compound & case & method & remark & result \\
\hline
amorphous indium gallium zinc oxide with an atomic ratio of In:Ga:Zn = 2:1:3 & O atom (bonded to 2 In and 2 Zn; 3.18 Å from the defect) at an O vacancy holding one H (charge +1; as H on metal; the missing O was bonded to 3 In and 1 Zn; nearest metals In at 2.0 Å, In at 2.1 Å, Zn at 2.5 Å, In at 2.6 Å and Zn at 3.2 Å) & DFT (r2SCAN) & such values missed their lab check; a learned potential made the glass & quadrupole coupling C_Q of ¹⁷O -3.29 MHz; field-gradient asymmetry η 0.68 \\
amorphous indium gallium zinc oxide with an atomic ratio of In:Ga:Zn = 1:2:1 & O atom (bonded to 1 In, 2 Ga and 1 Zn; 3.60 Å from the defect) at an O vacancy (charge 0; the missing O was bonded to 1 In and 2 Zn; nearest metals Zn at 1.6 Å, In at 1.6 Å, Zn at 1.9 Å, Ga at 3.4 Å and Ga at 3.6 Å) & LAK on r²SCAN geometries & such values missed their lab check; a learned potential made the glass; the sign means little, as η is near 1 & quadrupole coupling C_Q of ¹⁷O -2.47 MHz \\
amorphous indium zinc oxide with an atomic In:Zn ratio of 1:5 & O atom (bonded to 2 In and 3 Zn at 2.03 to 2.42 Å), defect-free, quenched sample 5 & r²SCAN with semicore states & such values missed their lab check; a learned potential made the glass & quadrupole coupling C_Q of ¹⁷O -1.69 MHz \\
amorphous indium gallium oxide with an atomic In:Ga ratio of 1:5 & O atom (bonded to 1 In and 2 Ga; 3.09 Å from the defect) at interstitial H (charge +1; as a hydroxyl; nearest metals Ga at 2.5 Å, Ga at 2.6 Å, In at 2.8 Å, Ga at 2.8 Å and Ga at 2.8 Å) & HSE06 on r²SCAN geometries & such values missed their lab check; a learned potential made the glass; includes a lasting rearrangement of the glass & quadrupole coupling C_Q of ¹⁷O 6.24 MHz \\
amorphous indium gallium zinc oxide with an atomic ratio of In:Ga:Zn = 5:1:3 & O atom (bonded to 2 In and 2 Zn; 3.15 Å from the defect) at an O vacancy holding one H (charge -1; as H on metal; the missing O was bonded to 3 In and 1 Zn; nearest metals In at 2.0 Å, In at 2.0 Å, Zn at 2.3 Å, In at 2.5 Å and In at 3.7 Å) & HSE06 on r²SCAN geometries & such values missed their lab check; a learned potential made the glass; it may ionize in a larger cell; metals trap two of the electrons, and in HSE06 such forms are almost never as stable as charge +1; the sign means little, as η is near 1 & quadrupole coupling C_Q of ¹⁷O -2.74 MHz \\
amorphous Ga-Zn oxide (Ga:Zn = 1:5) & O atom (bonded to 4 Zn; 3.42 Å from the defect) at an O vacancy holding one H (charge -1; as H on metal; the missing O was bonded to 1 Ga and 3 Zn; nearest metals Ga at 1.7 Å, Zn at 1.8 Å, Zn at 2.3 Å, Zn at 2.6 Å and Zn at 3.1 Å) & DFT (r2SCAN) & such values missed their lab check; a learned potential made the glass; it may ionize in a larger cell; metals trap two of the electrons, and in HSE06 such forms are almost never as stable as charge +1 & quadrupole coupling C_Q of ¹⁷O -1.62 MHz; field-gradient asymmetry η 0.88 \\
amorphous In-Ga oxide (In:Ga = 2:1) & O atom (bonded to 3 In and 1 Ga; 3.44 Å from the defect) at interstitial H (charge -1; as H on metal; nearest metals In at 2.0 Å, In at 2.0 Å, Ga at 3.0 Å, Ga at 3.2 Å and In at 3.5 Å) & DFT (r2SCAN) & such values missed their lab check; a learned potential made the glass; usually not the lowest form at this charge; includes a lasting rearrangement of the glass & quadrupole coupling C_Q of ¹⁷O -3.65 MHz; field-gradient asymmetry η 0.45 \\
amorphous indium zinc oxide with an atomic In:Zn ratio of 1:2 & O atom (bonded to 2 In and 1 Zn; 3.09 Å from the defect) at interstitial H (charge +1; as a hydroxyl; nearest metals Zn at 2.5 Å, Zn at 2.5 Å, Zn at 2.7 Å, Zn at 2.7 Å and In at 2.8 Å) & LAK on r²SCAN geometries & such values missed their lab check; a learned potential made the glass & quadrupole coupling C_Q of ¹⁷O -2.21 MHz \\